Simulation summary

We ran DFT-HSE06 on the zinc-chlorine pair (Zn$_{Al}$–Cl$_{O}$) in sapphire (Al$_{2}$O$_{3}$) (charge +1, spin 1/2, about C1 symmetry, nucleus: Al with 5 O at 1.78 to 2.03 Å and 1 Cl at 2.25 Å, 2.03 Å from the atom with the most spin) (remark: the isotropic part lacks core polarization) and found that its smallest-magnitude principal value of the ²⁷Al hyperfine tensor is -8.36 MHz, its intermediate-magnitude principal value of the ²⁷Al hyperfine tensor is -10.7 MHz and its largest-magnitude principal component of A(²⁷Al) is -11.1 MHz.